c-BN, Mg–C complex (Mg_B–C_B), charge state 0, Cs symmetry / HSE06 at r2SCAN's lattice / smallest bond length r(C–N) at the defect centre 1.432 angstrom
clean β-Si₃N₄(0001) slab, C atom (bonded to N and 3 C) of intact adsorbed Ta(NtBu)(NEt2)3, coverage = 0.67/nm2 / r2SCAN+rVV10 (remark: the surface is metastable, as it has a lower form) / bonded C–N distance 1.44 angstrom / C–C bond length 1.53 angstrom / vertical distance above the highest heavy atom of the adsorbate-free surface 3.3 angstrom